Computed values

crystal  system  functional  result
fourth transition state in the aqueous cleavage of the Si-O bond of SiF3-OB(OH)3⁻ (a cluster model of borosilicate glass) by water (helped by H3PO4)  3 further explicit waters, etchant at 1 mol/L, associative path; at this point: Si-O forms  B3LYP-D4/C-PCM  d(Si–O) for the bond to the leaving group 1.807 Å; absolute value of the imaginary frequency 72 1/cm; d(Si–O) of the forming bond 2.976 Å; angle between the forming bond and the leaving-group bond 82 deg
the third transition state in the aqueous cleavage of the Si-O bond of Si(OSiH3)2F-OSiH3 (a cluster model of SiO2) by F⁻ with NH4⁺  3 further explicit waters, etchant at 1 mol/L, its parts already together, associative path; at this point: 3 H transfers  B3LYP-D4/C-PCM  d(Si–O) for the bond to the leaving group 1.750 Å; absolute value of the imaginary frequency 559 1/cm
the first transition state in the aqueous cleavage of the Si-O bond of Si(OSiH3)F2-OSiH3 (a cluster model of SiO2) by water (helped by NH4⁺)  3 further explicit waters, etchant at 1 mol/L, associative path; at this point: Si-O forms  B3LYP-D4/C-PCM  d(Si–O) for the bond to the leaving group 1.624 Å; absolute value of the imaginary frequency 167 1/cm; d(Si–O) of the forming bond 2.261 Å; angle between the forming bond and the leaving-group bond 82 deg
second transition state in the aqueous cleavage of the Si-O bond of Si(OH)2-O in the ring Si(OH)2O(Si(OH)2O)2 (a cluster model of strained SiO2) by acid hydrolysis with H3O⁺  3 further explicit waters, etchant at 1 mol/L, associative path; at this point: H transfer  B3LYP-D4/C-PCM  d(Si–O) for the bond to the leaving group 1.880 Å; absolute value of the imaginary frequency 324 1/cm